| compound | symmetry | system | method | remark | result |
|---|---|---|---|---|---|
| Rh | Fm-3m | randomly placed Sn atoms on Rh sites, 5.8 per 100 lattice sites | LDA on PBEsol geometries | - | density of states at the Fermi level 1.2 states/(eV atom) |
| orthorhombic NiSi | Pnma, orthorhombic | randomly placed Ru atoms on Ni sites, 12.0 defects per 100 lattice sites, i.e. 24% of the Ni sublattice | PBEsol | a cell changed shape, which a film might not allow | density of states at the Fermi level 0.30 states/(eV atom) |
| tetragonal NbAs | I4_1md, tetragonal | free-standing 1.13 nm thick (112) film, 10-atomic-layer slab, asymmetric termination, ordered N adsorption on the Nb-terminated top side at a coverage of 3.2 × 10¹⁴ atoms/cm² | RPBE on rescaled r2SCAN geometries | functionals differ widely on its moments | density of states at the Fermi level (per atom of the conductor) 0.539 states/(eV atom) |
| orthorhombic HfSi2 | Cmcm, orthorhombic | free-standing 1.18 nm thick (110) film, 20 atomic planes thick, silicon outermost on each side, initially 0.38 Å from the silicon plane beneath | PBEsol on rescaled r2SCAN geometries | - | density of states at the Fermi level 0.303 states/(eV atom) |
| orthorhombic TiSi2 | Fddd, orthorhombic | randomly placed Pt atoms on Ti sites, 2.9 defects per 100 lattice sites, i.e. 9% of the Ti sublattice | PBEsol | - | density of states at the Fermi level 0.34 states/(eV atom) |
| tetragonal Zr2Si | I4/mcm, tetragonal | randomly placed Zr vacancies, 9% Zr-site defects, equivalent to 6.2 in every 100 lattice sites, spins initialized ferromagnetically | r2SCAN on PBEsol geometries | from only one cell; not fully relaxed; this functional tends to overestimate metals' moments; relaxed without spin | density of states at the Fermi level 0.64 states/(eV atom) |
| Cu | Fm-3m | randomly placed Ge atoms on Cu sites, 2.9 per 100 lattice sites | PBEsol | - | density of states at the Fermi level 0.30 states/(eV atom) |
| orthorhombic ZrSi2 | Cmcm, orthorhombic | randomly placed C atoms on Si sites, 5.9 defects per 100 lattice sites, i.e. 9% of the Si sublattice | r2SCAN on PBEsol geometries | - | density of states at the Fermi level 0.23 states/(eV atom) |
| cubic TiN | Fm-3m, cubic | randomly placed B atoms on N sites, 2.9 defects per 100 lattice sites, i.e. 6% of the N sublattice | PBEsol | - | density of states at the Fermi level 0.39 states/(eV atom) |
| TiAl | P4/mmm | free-standing 1.27 nm diameter [001] nanowire, indices of the four-atom cell, 32 atoms per repeat, as Al16Ti16 | RPBE on rescaled r2SCAN geometries | - | density of states at the Fermi level 1.06 states/(eV atom) |
| cubic Mo | Im-3m, cubic | randomly placed In atoms on Mo sites, 3.0 defects per 100 lattice sites | r2SCAN on PBEsol geometries | - | density of states at the Fermi level 0.53 states/(eV atom) |
| amorphous-phase Ni72Al18N10 | - | melt-quenched, ferromagnetic initial moments | LDA on PBEsol geometries | a learned potential made the glass | density of states at the Fermi level 0.78 states/(eV atom) |
| cubic CoSi | P2_13, cubic | free-standing 0.62 nm thick (110) film, 12 atomic layers, Si-terminated on both faces and cut 0.58 Å above the next Co/Si layer, with an ordered F adlayer of 3.7 atoms/nm² on the top face | RPBE on rescaled r2SCAN geometries | functionals differ widely on its moments | density of states at the Fermi level (per atom of the conductor) 0.619 states/(eV atom) |
| cubic Ir | Fm-3m, cubic | randomly placed Mg atoms on Ir sites, 12.0 defects per 100 lattice sites | LDA on PBEsol geometries | - | density of states at the Fermi level 0.86 states/(eV atom) |
| Nb3Al | Pm-3n | free-standing 1.5 nm thick (100) film, 11 atomic layers, both faces Al/Nb-terminated | RPBE on rescaled r2SCAN geometries | functionals differ widely on its moments | density of states at the Fermi level 1.36 states/(eV atom) |
| amorphous Ti36Al24C40 | - | melt-quenched | LDA on PBEsol geometries | some light atoms bonded to each other; not fully relaxed; a learned potential made the glass | density of states at the Fermi level 0.42 states/(eV atom) |
| cubic Ni3Al | Pm-3m, cubic | randomly placed interstitial O atoms, 5.8 per 100 host sites, ferromagnetic initial configuration | LDA on PBEsol geometries | any ferromagnetism of this host is weak, and may not be real | density of states at the Fermi level 1.1 states/(eV atom) |
| orthorhombic Co2Si | Pnma, orthorhombic | randomly placed Co atoms on Si sites, 9% Si-site defects, equivalent to 3.1 in every 100 lattice sites, spins initialized ferromagnetically | PBEsol | any ferromagnetism of this host is weak, and may not be real | density of states at the Fermi level 0.83 states/(eV atom) |
| amorphous Ti60Al15C25 | - | melt-quenched | LDA on PBEsol geometries | some light atoms bonded to each other; a learned potential made the glass | density of states at the Fermi level 0.84 states/(eV atom) |
| Nb | Im-3m | free-standing 0.7 nm thick (110) film, 3 atomic layers, with 6.4 F atoms/nm² adsorbed in an ordered layer on the top face | RPBE on rescaled r2SCAN geometries | - | density of states at the Fermi level (per atom of the conductor) 1.14 states/(eV atom) |
| amorphous-phase Ti60B15N25 | - | generated by melt quenching | LDA on PBEsol geometries | some light atoms bonded to each other; a learned potential made the glass | density of states at the Fermi level 0.64 states/(eV atom) |
| cubic AuAl2 | Fm-3m, cubic | free-standing 0.96 nm diameter [100] nanowire, modeled as a periodic Al16Au8 cell of 24 atoms | PBEsol + non-self-consistent spin-orbit coupling on rescaled r2SCAN geometries | - | density of states at the Fermi level 0.253 states/(eV atom) |
| tetragonal LaSi2 | I4_1/amd, tetragonal | antisite disorder, long-range order parameter S = 0.74, with 1 fully ordered and 0 fully disordered | r2SCAN on PBEsol geometries | from only two cells; the lattice partly rebuilt itself on relaxing; a cell changed shape, which a film might not allow; not fully relaxed | density of states at the Fermi level 0.47 states/(eV atom); energy above the perfect crystal 0.192 eV/atom |
| Re | P63/mmc | free-standing 0.64 nm diameter [2-1-10] nanowire, 6 atoms per repeat | PBEsol + non-self-consistent spin-orbit coupling on rescaled r2SCAN geometries | - | density of states at the Fermi level 1.12 states/(eV atom) |
| hexagonal Ti | P6_3/mmc, hexagonal | free-standing 0.76 nm thick (10-10) film, slab of 6 atomic layers cleaved to leave Ti 0.85 Å above the underlying plane on each face | RPBE on rescaled r2SCAN geometries | a lower magnetic state may have been missed; the relaxation wasn't fully converged; functionals differ widely on its moments | density of states at the Fermi level 1.54 states/(eV atom) |
| hexagonal TaSi2 | P6_222, hexagonal | free-standing 0.22 nm thick (0001) film, thickness of 1 atomic plane | r2SCAN | the relaxation wasn't fully converged; magnetic here, unlike the bulk, perhaps spuriously; the density wasn't fully converged | density of states at the Fermi level 1.17 states/(eV atom) |
| trigonal Ni2Al3 | P-3m1, trigonal | free-standing 0.76 nm thick (10-10) film, 7-layer slab, Al-terminated on both sides | PBEsol on rescaled r2SCAN geometries | - | density of states at the Fermi level 0.265 states/(eV atom) |
| tetragonal Al3Zr | I4/mmm, tetragonal | free-standing 1.94 nm thick (001) film, D0_23, 13 layers, both faces aluminum-terminated, cutting plane 2.14 Å above the next aluminum/zirconium layer | RPBE on rescaled r2SCAN geometries | - | density of states at the Fermi level 0.464 states/(eV atom) |
| tetragonal Pt2Si | I4/mmm, tetragonal | free-standing 3.08 nm thick (001) film, 21-layer slab, Si-terminated on both sides | r2SCAN | - | density of states at the Fermi level 0.215 states/(eV atom) |
| HfN | Fm-3m | free-standing 2.93 nm thick (100) film, 13 atomic layers | PBEsol + non-self-consistent spin-orbit coupling on rescaled r2SCAN geometries | - | density of states at the Fermi level 0.281 states/(eV atom) |
| cubic Pt | Fm-3m, cubic | free-standing 0.68 nm thick (111) film, 3-atomic-layer slab, ordered F adsorption on the top side at a coverage of 7.5 × 10¹⁴ atoms/cm² | r2SCAN on rescaled PBEsol geometries | - | density of states at the Fermi level (per atom of the conductor) 1.57 states/(eV atom) |
| cubic OsAl | Pm-3m, cubic | free-standing 1.05 nm thick (100) film, 7-layer slab, Al-terminated on both sides | r2SCAN | - | density of states at the Fermi level 0.536 states/(eV atom) |